At the a learned potential, Reuss's bound at 300 K, on a structure that the potential relaxed and DFT didn't level, H2 Lu1 Na3 O8 Si2 (space group P-1) shows a bulk modulus in the Reuss approximation at 300 K computed with a machine-learned force field of 72.6 GPa. At the r2SCAN level, TlMgCl3 (space group Pm-3m) shows a clamped-ion permittivity ε∞ computed with the r2SCAN functional of 3.55. According to r2SCAN, a (100)-oriented surface of C1 In1 Nd3 (space group Pm-3m) has a γ_surf of 0.94 J m⁻². According to r2SCAN, Ge1 Hg1 Na2 O4 (space group I-4) has a total magnetic moment per atom of 0.00 Bohr magnetons per atom.